DFT results

PBEsol on HSE06 geometries run on 3C-SiC (space group F-43m), (V_Si + O_C) complex, 3C polytype, charge +1, spin 3/2, about C3v symmetry (remark: such values missed their lab check; a state with opposed spins is lower; not HSE06's ground state; not corrected for spin contamination) finished: zero-field splitting D (spin-spin part only) = 1122 MHz, size of the zero-field splitting E (spin-spin part only) = 0.00 MHz
PBEsol on HSE06 geometries run on quartz (SiO2) (space group P3221), (N_O + Mg_Si) complex, charge -1, spin 1, about C1 symmetry (remark: such values missed their lab check; not corrected for spin contamination; values under 150 MHz may be the supercell's) finished: zero-field splitting D (spin-spin part only) = 41822 MHz, size of the zero-field splitting E (spin-spin part only) = 48 MHz